{"compound": "α-cristobalite SiO2(101) with 4.9 single silanols per nm²", "system": "band of the symmetric In-O stretch of OH bonded to In (mixed with the bend of OH bonded to In and Si; one mode per cell) at the reacting site before the step In-O-H* + HfCl4 → In-O-HfCl3* + HCl (earlier: InMe3 binds at O-H and loses Me as CH4, then H2O replaces the grafted group's Me with OH, releasing CH4 (twice)), 1.6 nm² cell", "method": "r²SCAN+rVV10", "mean bond length ⟨r⟩ of the stretching bonds [Å]": 2.015, "longitudinal Cartesian force constant between the bonded atoms [eV/Å²]": 14.6}